DFT results

## silanol-terminated SiO2 (α-cristobalite, (101) face) with 4.9 single ≡Si–OH sites per nm², surface O atom (bonded to Si, and to B of the adsorbate; 0.3 Å below the adsorbate-free surface's top heavy atom) beside the adsorbed product of the step B-O-H* + HfCl4 → B-O-HfCl3* + HCl (earlier: BCl3 binds at O-H and loses Cl as HCl, then H2O replaces the grafted group's Cl with OH, releasing HCl (twice)), 0.61 nm⁻² coverage
r2SCAN ΔSCF on r2SCAN+rVV10 geometries results
remark: its lab check passed, but had no case like this; the product may have lower forms
O 1s XPS binding energy referred to the vacuum level of the surface before adsorption and calibrated to a single measured peak: 538.44 eV
O 1s relative binding energy (substrate line set to zero): 0.47 eV
initial-state contribution to the O 1s core-level shift relative to the substrate peak: 0.34 eV
final-state contribution to the O 1s core-level shift relative to the substrate peak: 0.13 eV